DFT results

BiSb$_3$Se$_2$Te$_4$ [Pm]
functional: HSE06+D3
mixing enthalpy with respect to R-3m Sb$_2$SeTe$_2$ and R-3m Bi$_2$SeTe$_2$: 1.895 meV/atom